Calculated properties

In₂GeS [I4̄2d, No. 122] by G0W0 with the Wannier-Mott model (from r2SCAN) (remark: with the binding by the Wannier-Mott model) => calculated optical gap E_opt from G_0W_0 plus the Bethe-Salpeter equation 0.62 eV, G0W0-BSE energy of the first direct exciton 0.62 eV
TlNbTeO₆ [Ima2, No. 46] by G0W0 with the Bethe-Salpeter equation (from r2SCAN) (remark: estimated for the indirect exciton, with the direct one at 4.17 eV) => calculated optical gap E_opt from G_0W_0 plus the Bethe-Salpeter equation 3.86 eV
Sc₃BO₆ [Pnma, No. 62] by G0W0 with the Bethe-Salpeter equation (from r2SCAN) (remark: estimated for the indirect exciton, with the direct one at 6.17 eV) => calculated optical gap E_opt from G_0W_0 plus the Bethe-Salpeter equation 5.97 eV
strontium pyrotantalate [Cmcm, No. 63] by G0W0 with the Bethe-Salpeter equation (from r2SCAN) => calculated optical gap E_opt from G_0W_0 plus the Bethe-Salpeter equation 4.60 eV, G0W0-BSE energy of the first direct exciton 4.63 eV, calculated E_b of the optical-gap exciton 0.52 eV; vs measured: band gap 4.6 eV (powder)